r2SCAN on HSE06 geometries gives Cr on Al's site in wurtzite AlN (P63mc) (charge -2, spin 5/2, about C3v symmetry, nucleus: N with 3 Al at 1.82 Å and 1 Cr at 2.13 Å, 2.13 Å from the atom with the most spin) a quadrupolar coupling constant CQ for nitrogen-14 of 0.12 MHz and a net spin within the atom's Voronoi cell of 0.071 electrons.